DFT results

surface dissociation step Al(CH3)2ClF* + * → Al(CH3)2F* + Cl* on Al/Rh-terminated RhAl(110)
functional: optB88-vdW//rev-vdW-DF2
remark: the same calculation in rev-vdW-DF2 missed its lab check
forward barrier E_a,fwd, referenced to the adsorbed reactant: 0.39 eV

gas-phase dissociation CF2=CH⁻ → CF2⁻ + CH, parent molecule: 2,2-difluorovinyl radical
functional: ωB97M-V//ωB97X-D3(BJ)
remark: not checked against measurements
ΔE_diss(0 K): 6.61 eV

amorphous InGaZnO_x (In/Ga/Zn molar ratio 10/1/1), O atom (bonded to 4 In at 2.07 to 2.30 Å), undefected host, quenched structure no. 2
functional: LAK on r2SCAN geometries
remark: such values missed their lab check; a learned potential made the glass
¹⁷O quadrupolar coupling constant C_Q: 1.20 MHz

C [Fd-3m], As on C's site next to a vacancy of C, charge 0, spin 1/2, about C2h symmetry, nucleus: C with 4 C at 1.52 to 1.56 Å, 1.52 Å from the atom with the most spin, mean of 4 alike
functional: hybrid DFT (HSE06)
¹³C hyperfine tensor eigenvalue with the smallest absolute value: -2.38 MHz
middle principal component of the carbon-13 HFC tensor (ordered by magnitude): -7.70 MHz
principal ¹³C hyperfine coupling constant of largest magnitude: -8.40 MHz
core contribution to A_iso(¹³C): -1.31 MHz

gaseous Ni(iPr-amd), name: (N,N'-diisopropylacetamidinato)nickel
functional: ωB97X-D3(BJ)
ZPE: 6.670 eV

a-HfO2 with a surface OH coverage of 6.7 per nm², reaction O-H* + Hf(MeCp)2Me2 → O-Hf(MeCp)Me2* + MeCpH (Hf(MeCp)2Me2 = dimethylbis(methylcyclopentadienyl)hafnium) at a full inhibitor layer of (dimethylamino)trimethylsilane (bound by SiMe3(NMe2) + H* → SiC3H9* + C2H7N; 2.5 per nm²), less one molecule per cell,, in-plane cell area 1.19 nm²
functional: r2SCAN+rVV10
remark: one patch of a glass that a learned potential made
Bader charge of the reacting Hf atom at the transition state: 2.31 e
Bader charge of the reacting C atom at the transition state: -0.24 e

gas-phase reaction S(NEt2)2 → S(NEt2) + NEt2
functional: a collision-limit estimate on CCSD(T)//PBE0-D3(BJ)
remark: not checked against measurements
log10 of an upper bound on the high-pressure rate constant in s⁻¹ at 200 °C: -1.3
log10 of an upper bound on the high-pressure rate constant in s⁻¹ at 300 °C: 2.4
log10 of an upper bound on the high-pressure rate constant in s⁻¹ at 400 °C: 5.1

isolated neutral Sc–Hf atom pair, state: lowest found, energy reference: free atoms
functional: scalar-relativistic Hartree-Fock
remark: not checked against measurements; lacks spin-orbit coupling, which matters here
interaction energy ΔE_int at 1.6 Å: 12.87 eV
interaction energy ΔE_int at 1.8 Å: 6.222 eV
interaction energy ΔE_int at 2 Å: 3.385 eV
interaction energy ΔE_int at 2.2 Å: 1.762 eV

a 5-atom Co cluster on α-cristobalite SiO2(101) with 4.9 Si-CH3 per nm², lowest flat-lying form
functional: r2SCAN+rVV10
remark: may include a change of the surface itself; a lower flat form between the capping groups may have been missed; the flat form isn't level
minimum Co-Co interatomic distance in the cluster: 2.27 Å
shortest distance to a surface H atom: 2.13 Å
net Bader charge of the cluster: 0.06 e
net Hirshfeld spin moment of the cluster: 10.8 Bohr magnetons
cluster/support interaction energy with the isolated cluster kept at its adsorbed geometry (positive for attraction): 0.63 eV

alpha-gallium mononitride, chromium on the gallium site (CrGa), charge state +1, 2 unpaired electrons, free-carrier scattering neglected, defect concentration 1 × 10²⁰ cm⁻³, directionally averaged
functional: r2SCAN + T-matrix and Boltzmann transport
remark: this method missed its lab check on dopants that give free carriers; the defect's scattering is probably a little low; leaves out scattering by the defect's spin or reorientation; the change in the bonds probably reaches beyond the atoms calculated
lattice thermal conductivity suppression (1 − κ_L/κ_L,0) at 300 K: 21 %
added lattice thermal resistivity Δ(1/κ_L) at 300 K: 1.1 m K/kW

the gas-phase dissociative ionization e⁻ + SnI4 → SnI3⁺ + I + 2 e⁻
functional: CCSD(T)//ωB97X-D3(BJ)
remark: not checked against measurements
thermochemical onset at 0 K: 9.88 eV

ZnEt2 adsorbed on fluorinated wurtzite ZnO(10-10), with 11.9 F per nm², coverage 0.50 × 10¹⁴ cm⁻², molecular state
functional: rev-vdW-DF2//r2SCAN+rVV10
remark: not checked against measurements; the surface is metastable, as it has a lower form; a bond of the surface opens
binding energy to the surface (negative if bound): -0.89 eV